Calculated properties

When the ⟨a⟩ edge dislocation on the basal plane in Ru (P63/mmc) (Burgers vector 1/3⟨11-20⟩, line along ⟨1-100⟩, glide plane (0001), dipole array with cores 23 Å apart) is calculated with DFT-PBEsol (remark: not checked against measurements; includes a splitting whose width the cell sets), the dislocation core energy per unit length (core radius rc = b) is 0.606 eV/Å.
When the 30° Shockley partial in BN (F-43m) (Burgers vector 1/6⟨112⟩, line along ⟨110⟩, glide plane (111), core structure: shuffle set, without the glide set's core column, dipole array with cores 12 Å apart) is calculated with DFT-r2SCAN (remark: not checked against measurements), the dislocation core energy per unit length (core radius rc = b), average of the B and N cores is 1.584 eV/Å, the total energy per unit length of dislocation line, E_core + Eel + ESF, B/N core average is 2.429 eV/Å, the prelogarithmic energy factor is 0.439 eV/Å and the dislocation excess volume per unit length (average of B and N cores) is 2.4 Å³/Å.